First-principles data

formula, case, method, remark, result
"V_O defect in amorphous In-Zn oxide, In/Zn = 1/3", "153-atom sample no. 1, Fermi level at the conduction band minimum, against ½O2", HSE06, a learned potential made the glass; not checked against measurements, "site-minimum formation energy, charge +2 1.53 eV"
interstitial H in amorphous Sn-Zn oxide (Sn:Zn = 1:1), "mean over samples, Fermi level at the conduction band minimum, against ½H2", HSE06 (relaxed in HSE06), a learned potential made the glass; not checked against measurements, "site-minimum formation energy, charge +1 -1.19 eV; formation energy at the energetically preferred site for net charge -1, taking only the hydride form for the -1 state 0.81 eV"